Task: estimate the vdW-DF2 result for the enol tautomer of hexafluoroacetylacetone adsorbed on a bare aluminum (111) surface (molecularly adsorbed at 0.91 per nm²).
Answer: shortest bond from adsorbate O to surface Al 1.81 Å